Relaxed structures from a DFT study of Hg on Ga's site in GaP (F-43m)

They can include metastable forms and reference structures, such as a clean host or a free molecule. Learned potentials proposed many of the starting structures, and made any amorphous part.

A periodic cell (Ga107HgP108, charge -1), relaxed in HSE06:
216
Lattice="0 0 16.3558 0 16.3559 0 -16.3559 0 0" pbc="T T T"
Ga -5.446 0.006 0.006
Ga -8.178 2.726 0.001
Ga -10.91 5.446 0.006
Ga -13.636 8.172 0.006
Ga -8.179 8.177 -0.001
Ga -10.905 10.902 -0.001
Ga -5.451 10.905 -0.001
Ga 0 10.904 0.001
Ga -8.176 13.63 -0.001
Ga -2.72 13.636 0.006
P -14.92 1.29 1.29
P -1.439 4.165 1.287
P -9.542 1.363 1.363
P -4.081 1.364 1.365
P -12.275 4.088 1.364
P -6.814 4.089 1.363
P -14.993 6.807 1.364
P -9.541 6.816 1.362
P -4.112 6.838 1.362
P -12.266 9.541 1.362
P -6.822 9.548 1.36
P -1.363 9.54 1.363
P -14.993 12.268 1.363
P -9.534 12.26 1.36
P -4.09 12.267 1.362
P -12.244 14.97 1.361
P -6.815 14.992 1.362
P -1.362 15.001 1.364
Ga -8.178 0.001 2.726
Ga -10.912 2.726 2.726
Ga -5.443 2.726 2.726
Hg -0.005 2.728 2.723
Ga -8.178 5.451 2.726
Ga -2.74 5.466 2.704
Ga -10.892 8.19 2.728
Ga -5.464 8.19 2.724
Ga 0 8.17 2.726
Ga -13.631 10.904 2.726
Ga -8.178 10.904 2.726
Ga -2.725 10.904 2.726
Ga -10.892 13.618 2.724
Ga -5.464 13.618 2.728
Ga 0 13.638 2.726
Ga -13.617 16.343 2.703
Ga -13.616 5.465 2.75
Ga -2.74 16.342 2.75
P -12.275 1.364 4.088
P -6.814 1.363 4.089
P -9.542 4.089 4.089
P -4.081 4.087 4.088
P -12.244 6.838 4.091
P -6.815 6.816 4.09
P -1.361 6.807 4.088
P -14.993 9.54 4.089
P -9.534 9.548 4.092
P -4.09 9.541 4.09
P -12.266 12.267 4.09
P -6.822 12.26 4.092
P -1.363 12.268 4.089
P -14.994 15.001 4.088
P -9.541 14.992 4.09
P -4.112 14.97 4.091
P -1.437 1.289 4.163
P -14.92 4.161 4.161
Ga -10.91 0.006 5.446
Ga -5.446 5.446 5.446
Ga -2.72 8.172 5.446
Ga -13.636 13.636 5.446
Ga -13.617 2.749 5.465
Ga -8.178 2.726 5.451
Ga -2.74 2.702 5.466
Ga -16.331 5.465 5.465
Ga -10.903 5.455 5.455
Ga -13.627 8.179 5.455
Ga -8.176 8.177 5.453
Ga -10.905 10.906 5.453
Ga -5.451 10.902 5.453
Ga 0 10.904 5.451
Ga -8.18 13.631 5.453
Ga -2.729 13.629 5.455
Ga -0.023 16.343 5.465
Ga -5.453 16.353 5.455
P -14.994 1.364 6.807
P -9.541 1.362 6.816
P -4.112 1.361 6.838
P -12.244 4.091 6.837
P -6.815 4.09 6.816
P -1.362 4.088 6.807
P -14.991 6.838 6.838
P -9.538 6.818 6.817
P -4.087 6.813 6.814
P -12.264 9.544 6.817
P -6.814 9.54 6.816
P -1.364 9.541 6.816
P -14.992 12.267 6.816
P -9.542 12.268 6.816
P -4.091 12.264 6.817
P -12.269 14.995 6.813
P -6.818 14.99 6.817
P -1.365 14.97 6.838
Ga -13.636 0.006 8.172
Ga -8.18 -0.001 8.177
Ga -10.892 2.728 8.19
Ga -5.464 2.724 8.19
Ga 0 2.726 8.17
Ga -2.72 5.446 8.172
Ga -13.627 5.455 8.179
Ga -8.176 5.453 8.177
Ga -16.354 8.19 8.19
Ga -10.904 8.178 8.178
Ga -5.449 8.175 8.176
Ga -13.629 10.905 8.177
Ga -8.178 10.904 8.178
Ga -2.727 10.902 8.177
Ga -10.906 13.633 8.175
Ga -5.452 13.629 8.178
Ga -0.003 13.618 8.19
Ga -2.729 16.353 8.179
P -12.266 1.362 9.541
P -6.822 1.36 9.548
P -1.363 1.363 9.54
P -14.993 4.089 9.539
P -9.534 4.092 9.548
P -4.09 4.09 9.541
P -12.264 6.818 9.544
P -6.814 6.816 9.54
P -1.364 6.816 9.541
P -14.99 9.548 9.548
P -9.54 9.542 9.542
P -4.09 9.54 9.54
P -12.266 12.268 9.54
P -6.816 12.266 9.542
P -1.366 12.26 9.548
P -14.992 14.992 9.541
P -9.542 14.992 9.54
P -4.091 14.99 9.544
Ga -10.905 -0.001 10.902
Ga -5.451 -0.001 10.905
Ga 0 0.001 10.904
Ga -13.631 2.726 10.904
Ga -8.178 2.726 10.904
Ga -2.725 2.726 10.904
Ga -10.905 5.453 10.905
Ga -5.451 5.453 10.903
Ga 0 5.451 10.904
Ga -13.629 8.177 10.905
Ga -8.178 8.178 10.904
Ga -2.727 8.177 10.902
Ga -10.904 10.904 10.904
Ga -5.452 10.904 10.904
Ga 0 10.904 10.904
Ga -13.629 13.631 10.902
Ga -8.178 13.63 10.904
Ga -2.727 13.63 10.905
P -14.993 1.363 12.268
P -9.534 1.36 12.26
P -4.09 1.362 12.267
P -12.266 4.09 12.267
P -6.822 4.092 12.26
P -1.363 4.089 12.268
P -14.992 6.816 12.267
P -9.541 6.816 12.268
P -4.091 6.817 12.264
P -12.265 9.54 12.268
P -6.815 9.541 12.267
P -1.366 9.548 12.26
P -14.99 12.26 12.26
P -9.54 12.266 12.266
P -4.09 12.267 12.268
P -12.264 14.99 12.264
P -6.814 14.991 12.268
P -1.364 14.992 12.267
Ga -8.176 -0.001 13.63
Ga -2.72 0.006 13.636
Ga -10.892 2.724 13.618
Ga -5.464 2.728 13.618
Ga 0 2.726 13.638
Ga -13.636 5.446 13.636
Ga -8.179 5.453 13.631
Ga -2.728 5.454 13.629
Ga -10.906 8.175 13.632
Ga -5.452 8.178 13.63
Ga -0.002 8.19 13.618
Ga -13.629 10.902 13.63
Ga -8.178 10.904 13.63
Ga -2.727 10.905 13.63
Ga -16.354 13.618 13.618
Ga -10.904 13.629 13.629
Ga -5.45 13.632 13.632
Ga -13.627 16.353 13.629
P -12.244 1.361 14.969
P -6.815 1.362 14.992
P -1.361 1.364 15.001
P -14.993 4.088 15.001
P -9.541 4.09 14.992
P -4.112 4.09 14.97
P -12.268 6.813 14.994
P -6.818 6.817 14.991
P -1.364 6.838 14.97
P -14.992 9.541 14.992
P -9.541 9.54 14.992
P -4.091 9.544 14.991
P -12.264 12.264 14.99
P -6.814 12.267 14.992
P -1.364 12.267 14.992
P -14.991 14.97 14.969
P -9.538 14.99 14.99
P -4.087 14.994 14.994
Ga -13.616 2.702 16.343
Ga -2.74 2.749 16.342
Ga -0.022 5.466 16.342
Ga -16.331 16.342 16.342
Ga -5.452 5.454 16.354
Ga -2.728 8.178 16.354
Ga -13.627 13.629 16.353
Ga -10.903 16.353 16.353

A periodic cell (Ga107HgP108, net moment 1 μB), relaxed in HSE06:
216
Lattice="0 0 16.3558 0 16.3559 0 -16.3559 0 0" pbc="T T T"
Ga -5.448 0.002 -0.001
Ga -13.629 2.733 0.016
Ga -8.179 2.724 0.001
Ga -0.003 5.45 0.003
Ga -10.898 5.458 0
Ga -5.466 5.465 -0.002
Ga -13.63 8.177 0.002
Ga -2.727 8.176 -0.001
Ga -16.354 10.904 0
Ga -10.891 10.89 0
Ga -8.179 13.63 0
Ga -10.91 16.352 0.004
P -9.543 1.362 1.364
P -4.086 1.368 1.358
P -12.256 4.101 1.37
P -6.817 4.09 1.363
P -1.364 4.086 1.365
P -14.993 6.814 1.365
P -9.537 6.818 1.367
P -4.091 6.815 1.364
P -12.264 9.538 1.365
P -6.817 9.54 1.365
P -1.362 9.539 1.362
P -14.988 12.262 1.364
P -9.541 12.266 1.364
P -4.097 12.256 1.364
P -1.428 14.909 1.448
P -12.274 14.991 1.365
P -6.815 14.995 1.361
P -14.934 1.427 1.468
Ga -8.179 0 2.726
Ga -2.73 0.012 2.734
Ga -10.902 2.726 2.73
Ga -5.45 2.726 2.723
Ga -13.628 5.457 2.732
Ga -8.176 5.451 2.727
Ga -2.724 5.451 2.724
Ga -10.902 8.179 2.728
Ga -5.451 8.178 2.725
Ga 0.001 8.177 2.728
Ga -13.629 10.901 2.727
Ga -8.177 10.907 2.724
Ga -2.723 10.903 2.724
Ga -16.348 13.61 2.746
Ga -10.908 13.632 2.724
Ga -5.451 13.635 2.721
Ga -13.608 0.013 2.751
Ga -16.34 2.759 2.755
P -12.243 1.365 4.116
P -6.816 1.364 4.088
P -1.359 1.37 4.094
P -14.989 4.118 4.12
P -9.539 4.091 4.091
P -4.089 4.089 4.089
P -12.262 6.818 4.093
P -6.814 6.816 4.089
P -1.364 6.816 4.091
P -14.991 9.538 4.092
P -9.538 9.543 4.089
P -4.09 9.541 4.089
P -1.364 12.247 4.109
P -12.266 12.266 4.09
P -6.812 12.268 4.088
P -14.988 14.992 4.095
P -9.541 14.992 4.089
P -4.098 14.992 4.1
Ga -5.451 10.906 5.45
Ga -8.177 13.631 5.449
Ga -10.891 -0.001 5.466
Ga -5.458 0.007 5.458
Ga 0.002 0 5.452
Ga -13.626 2.729 5.457
Ga -8.177 2.728 5.453
Ga -2.725 2.729 5.455
Ga -10.903 5.452 5.453
Ga -5.451 5.453 5.451
Ga 0 5.468 5.47
Ga -13.627 8.178 5.455
Ga -8.177 8.179 5.451
Ga -2.726 8.179 5.451
Ga -16.351 10.892 5.464
Ga -10.903 10.905 5.451
Ga -13.628 13.629 5.455
Ga -2.723 13.632 5.453
P -14.992 1.364 6.817
P -9.535 1.366 6.822
P -4.091 1.365 6.818
P -12.264 4.091 6.821
P -6.816 4.091 6.814
P -1.364 4.092 6.819
P -14.989 6.822 6.825
P -9.54 6.816 6.816
P -4.091 6.816 6.814
P -12.263 9.541 6.815
P -6.814 9.542 6.814
P -1.366 9.537 6.819
P -14.991 12.264 6.818
P -9.538 12.266 6.813
P -4.09 12.266 6.815
P -12.264 14.991 6.818
P -6.817 14.991 6.817
P -1.362 14.993 6.817
Ga -8.178 0.003 8.177
Ga -2.727 0.001 8.18
Ga -10.905 2.727 8.181
Ga -5.455 2.729 8.178
Ga -0.001 2.726 8.179
Ga -13.629 5.451 8.182
Ga -8.179 5.452 8.178
Ga -2.729 5.454 8.178
Ga -10.903 8.177 8.178
Ga -5.452 8.179 8.177
Ga 0 8.178 8.178
Ga -13.627 10.901 8.178
Ga -8.177 10.905 8.177
Ga -2.726 10.905 8.177
Ga -10.902 13.628 8.177
Ga -5.451 13.631 8.178
Ga 0.001 13.628 8.179
Ga -13.63 16.354 8.178
P -12.269 1.362 9.543
P -6.825 1.366 9.535
P -1.364 1.363 9.542
P -14.994 4.089 9.543
P -9.543 4.089 9.543
P -4.094 4.093 9.538
P -12.266 6.813 9.543
P -6.817 6.816 9.54
P -1.367 6.822 9.534
P -14.989 9.531 9.534
P -9.54 9.54 9.54
P -4.091 9.542 9.54
P -12.262 12.263 9.537
P -6.814 12.267 9.54
P -1.364 12.264 9.54
P -14.993 14.991 9.541
P -9.536 14.989 9.537
P -4.091 14.992 9.541
Ga -10.898 0 10.897
Ga -5.467 0.001 10.891
Ga -13.637 2.721 10.91
Ga -8.183 2.726 10.906
Ga -2.732 2.73 10.9
Ga -10.907 5.449 10.907
Ga -5.456 5.452 10.904
Ga -0.003 5.464 10.892
Ga -13.629 8.174 10.905
Ga -8.179 8.177 10.903
Ga -2.729 8.178 10.902
Ga -10.903 10.902 10.904
Ga -5.451 10.905 10.903
Ga 0 10.886 10.887
Ga -13.628 13.624 10.899
Ga -8.176 13.629 10.905
Ga -2.723 13.632 10.905
Ga -0.003 16.353 10.906
P -4.116 1.367 12.241
P -1.37 4.111 12.245
P -14.988 12.235 12.237
P -15.001 1.358 12.276
P -9.545 1.361 12.27
P -12.272 4.084 12.272
P -6.821 4.09 12.266
P -14.994 6.813 12.267
P -9.543 6.812 12.267
P -4.094 6.818 12.263
P -12.264 9.535 12.265
P -6.816 9.541 12.265
P -1.364 9.537 12.264
P -9.539 12.264 12.265
P -4.089 12.267 12.267
P -12.255 14.985 12.254
P -6.817 14.993 12.266
P -1.364 14.991 12.27
Ga -8.179 -0.001 13.632
Ga -2.745 0.021 13.602
Ga -10.914 2.719 13.637
Ga -5.456 2.729 13.627
Ga -0.024 2.745 13.611
Ga -13.637 5.446 13.635
Ga -8.183 5.45 13.629
Ga -2.732 5.456 13.626
Ga -10.905 8.174 13.629
Ga -5.455 8.178 13.627
Ga -0.001 8.177 13.63
Ga -13.626 10.899 13.626
Ga -8.177 10.903 13.628
Ga -2.725 10.902 13.627
Ga -16.339 13.602 13.596
Ga -10.902 13.626 13.63
Ga -5.449 13.633 13.63
Ga -13.628 16.338 13.621
P -1.452 1.436 14.92
P -14.934 14.889 14.928
P -12.282 1.354 15.001
P -6.815 1.363 14.992
P -15.002 4.08 14.997
P -9.545 4.085 14.995
P -4.115 4.115 14.989
P -12.269 6.812 14.994
P -6.824 6.82 14.99
P -1.364 6.814 14.992
P -14.992 9.539 14.992
P -9.535 9.533 14.99
P -4.09 9.538 14.991
P -12.243 12.239 14.99
P -6.816 12.268 14.991
P -1.359 12.263 14.986
P -9.543 14.992 14.994
P -4.086 14.998 14.988
Hg -16.333 0.034 16.32
Ga -2.745 2.754 16.335
Ga -5.457 10.898 16.348
Ga -13.608 13.605 16.342
Ga -2.729 13.623 16.343
Ga -8.178 8.178 16.353

A periodic cell (Ga107HgP108, charge -1), relaxed in HSE06:
216
Lattice="0 0 16.3558 0 16.3559 0 -16.3559 0 0" pbc="T T T"
Ga -10.913 0 0
Ga -5.444 0 0
Ga -13.616 2.739 0.024
Ga -8.178 2.725 0
Ga 0 5.444 0
Ga -10.892 5.464 0.002
Ga -13.631 8.178 0
Ga -8.178 8.178 0
Ga -2.726 8.178 0
Ga -5.464 10.892 0.002
Ga -0.001 10.912 0
Ga -8.178 13.631 0
Ga -2.74 13.616 0.024
P -14.92 1.436 1.436
P -9.543 1.363 1.363
P -4.081 1.362 1.362
P -12.244 4.113 1.365
P -6.815 4.09 1.364
P -1.362 4.081 1.362
P -14.993 6.814 1.363
P -9.534 6.822 1.366
P -4.09 6.815 1.364
P -12.267 9.541 1.364
P -6.822 9.534 1.366
P -1.363 9.542 1.363
P -4.113 12.244 1.365
P -14.995 12.275 1.362
P -9.541 12.266 1.364
P -1.436 14.92 1.436
P -12.275 14.994 1.362
P -6.814 14.993 1.363
Ga -13.617 0.023 2.739
Ga -8.178 0 2.725
Ga -16.332 2.739 2.74
Ga -10.903 2.729 2.729
Ga -5.446 2.72 2.72
Ga -2.72 5.446 2.72
Ga -13.627 5.453 2.729
Ga -8.177 5.451 2.727
Ga -10.905 8.18 2.727
Ga -5.452 8.176 2.727
Ga 0 8.178 2.725
Ga -13.636 10.91 2.72
Ga -8.18 10.905 2.727
Ga -2.729 10.903 2.729
Ga -10.911 13.636 2.72
Ga -5.454 13.627 2.729
Ga -0.024 13.617 2.739
Ga -2.74 16.332 2.74
P -12.244 1.365 4.112
P -6.816 1.364 4.09
P -1.362 1.362 4.081
P -14.991 4.113 4.112
P -9.538 4.092 4.092
P -4.088 4.087 4.088
P -12.265 6.818 4.092
P -6.815 6.814 4.09
P -1.364 6.815 4.09
P -14.993 9.541 4.09
P -9.542 9.542 4.09
P -4.092 9.538 4.092
P -1.365 12.244 4.112
P -12.269 12.269 4.087
P -6.819 12.264 4.092
P -14.995 14.994 4.081
P -9.541 14.992 4.09
P -4.113 14.991 4.112
Ga -0.001 0 5.444
Ga -2.72 2.72 5.446
Ga -5.45 5.45 5.45
Ga -10.907 10.907 5.449
Ga -13.636 13.636 5.446
Ga -10.893 0.002 5.464
Ga -13.627 2.729 5.453
Ga -8.177 2.727 5.452
Ga -10.904 5.453 5.452
Ga 0.002 5.464 5.464
Ga -13.63 8.18 5.451
Ga -8.178 8.178 5.452
Ga -2.727 8.176 5.452
Ga -5.453 10.903 5.452
Ga -0.003 10.892 5.464
Ga -8.18 13.629 5.451
Ga -2.729 13.627 5.453
Ga -5.464 16.354 5.464
P -14.993 1.363 6.814
P -9.534 1.366 6.822
P -4.09 1.364 6.815
P -12.265 4.092 6.818
P -6.815 4.09 6.814
P -1.364 4.09 6.815
P -14.99 6.822 6.822
P -9.541 6.816 6.816
P -4.091 6.814 6.814
P -12.266 9.542 6.814
P -6.816 9.54 6.816
P -1.367 9.534 6.822
P -14.993 12.266 6.815
P -9.542 12.266 6.814
P -4.092 12.264 6.818
P -12.267 14.992 6.815
P -6.822 14.99 6.822
P -1.363 14.993 6.814
Ga -13.631 0 8.178
Ga -8.178 0 8.178
Ga -2.726 0 8.178
Ga -10.905 2.727 8.18
Ga -5.452 2.727 8.177
Ga 0 2.725 8.178
Ga -13.629 5.451 8.18
Ga -8.178 5.452 8.178
Ga -2.727 5.451 8.177
Ga -10.905 8.178 8.178
Ga -5.452 8.178 8.178
Ga -0.001 8.178 8.178
Ga -13.63 10.905 8.176
Ga -8.178 10.904 8.178
Ga -2.727 10.904 8.18
Ga -10.905 13.629 8.176
Ga -5.452 13.629 8.18
Ga 0 13.631 8.178
P -12.267 1.364 9.541
P -6.822 1.366 9.534
P -1.363 1.363 9.542
P -14.992 4.09 9.541
P -9.542 4.09 9.542
P -4.092 4.091 9.538
P -12.266 6.814 9.542
P -6.816 6.815 9.541
P -1.366 6.822 9.534
P -14.99 9.534 9.534
P -9.541 9.54 9.54
P -4.091 9.541 9.542
P -12.265 12.264 9.538
P -6.815 12.265 9.542
P -1.364 12.266 9.541
P -14.993 14.993 9.542
P -9.534 14.99 9.534
P -4.09 14.992 9.541
Ga -5.464 0.002 10.892
Ga 0 0 10.912
Ga -13.636 2.72 10.91
Ga -8.18 2.727 10.905
Ga -2.729 2.728 10.903
Ga -10.907 5.45 10.906
Ga -5.452 5.452 10.904
Ga -0.002 5.464 10.892
Ga -13.629 8.176 10.905
Ga -8.178 8.178 10.904
Ga -2.727 8.179 10.905
Ga -10.904 10.903 10.903
Ga -5.45 10.906 10.906
Ga 0.001 10.892 10.892
Ga -13.627 13.627 10.903
Ga -8.177 13.629 10.905
Ga -2.72 13.636 10.91
Ga -10.892 16.354 10.892
P -4.112 1.365 12.244
P -1.365 4.112 12.244
P -14.991 12.244 12.243
P -12.244 14.991 12.243
P -14.994 1.362 12.275
P -9.541 1.364 12.266
P -12.269 4.087 12.269
P -6.818 4.091 12.265
P -14.992 6.815 12.266
P -9.542 6.814 12.266
P -4.092 6.818 12.265
P -12.265 9.538 12.264
P -6.815 9.541 12.266
P -1.364 9.541 12.266
P -9.538 12.264 12.264
P -4.088 12.268 12.269
P -6.815 14.992 12.266
P -1.362 14.994 12.275
Ga -8.178 0 13.631
Ga -2.74 0.023 13.616
Ga -10.91 2.72 13.636
Ga -5.453 2.728 13.627
Ga -0.023 2.74 13.616
Ga -13.636 5.446 13.636
Ga -8.18 5.451 13.629
Ga -2.729 5.453 13.627
Ga -10.905 8.176 13.629
Ga -5.452 8.179 13.629
Ga 0 8.178 13.631
Ga -13.627 10.903 13.627
Ga -8.177 10.904 13.629
Ga -2.72 10.91 13.636
Ga -16.332 13.616 13.616
Ga -10.903 13.627 13.627
Ga -5.446 13.636 13.636
Ga -13.616 16.332 13.617
P -1.439 1.438 14.918
P -14.92 14.92 14.92
P -12.275 1.362 14.994
P -6.814 1.363 14.993
P -14.994 4.081 14.994
P -9.541 4.09 14.992
P -4.112 4.112 14.991
P -12.267 6.815 14.992
P -6.822 6.822 14.99
P -1.363 6.814 14.993
P -14.993 9.542 14.993
P -9.534 9.534 14.99
P -4.09 9.541 14.992
P -12.244 12.244 14.991
P -6.815 12.266 14.992
P -1.362 12.275 14.994
P -9.543 14.993 14.993
P -4.081 14.994 14.994
Ga -2.74 2.74 16.333
Ga -13.617 13.617 16.333
Hg -0.003 0.003 16.353
Ga -5.464 5.464 16.354
Ga -10.893 10.892 16.353
